DFT results

Formula & Symmetry & Case & Theory & Remark & E_surf [J/m^2] \\
\hline
tetragonal TiNb5Ge6Sb5Te & P4mm & (001) surface plane & r2SCAN & - & 0.39 \\
hexagonal GdGa2 & P6/mmm & (11-20) surface plane & r2SCAN & - & 1.40 \\
triclinic CNS2F5 & P-1 & (10-1) surface plane & r2SCAN+rVV10 & - & 0.10 \\
tetragonal Cu2GaO4 & I4_1/amd & (112) surface plane & r2SCAN & - & 1.15 \\
hexagonal Y2CuAl3 & P6_3/mmc & (11-22) surface plane & r2SCAN & - & 1.33 \\
cubic FeIrAl2 & Fm-3m & (111) surface plane & r2SCAN & - & 1.91 \\
trirutile Cr2WO6 & - & (001) surface plane & r2SCAN & - & 1.62 \\
monoclinic Tl2Sn2S5 & C2/c & (10-1) surface plane & r2SCAN+rVV10 & - & 0.36 \\
Ba3Sn(PF6)8 & Cm & (121) surface & r2SCAN+rVV10 & perhaps lowered by a distortion & 0.23 \\
monoclinic Cu2ZrSe3 & C2/m & (40-1) surface plane & r2SCAN & - & 0.29 \\
α′-tetraphosphorus triselenide & - & (100) surface plane & r2SCAN+rVV10 & - & 0.15 \\
cubic Pt3Ga3Ge4 & Im-3m & (211) surface plane & r2SCAN & - & 0.67 \\
monoclinic Zr5O2N5 & C2/m & (101) surface plane & r2SCAN & - & 1.36 \\
triclinic Zn4Ti3Ge3O16 & P1 & (011) surface plane & r2SCAN & - & 1.15 \\
hexagonal PtW2N3 & P-6m2 & (10-11) surface plane & r2SCAN & - & 2.45 \\
monoclinic Si3O6S & P2_1 & (100) surface plane & r2SCAN & - & 1.58 \\
rhombohedral Hf9Ta7N24 & R-3 & (40-41) surface plane & r2SCAN & - & 1.25 \\
monoclinic IrSiTe & P2_1/c & (31-1) surface plane & r2SCAN & - & 1.11 \\
cubic Hf3Re3N & Fd-3m & (311) surface plane & PBEsol & - & 3.01 \\
orthorhombic La3NiBi & Pnma & (010) surface plane & r2SCAN & - & 0.75 \\
MgCdS2 & P41212 & (201) surface & r2SCAN+rVV10 & - & 0.56 \\
orthorhombic Ba2Sc2O5 & Cmmm & (110) surface plane & r2SCAN & may be polar & 1.95 \\
pyrochlore cadmium pyrotantalate & - & (331) surface plane & r2SCAN & - & 1.41 \\
NaAg2Y3F12 & P3 & (11-20) surface & r2SCAN & - & 0.67 \\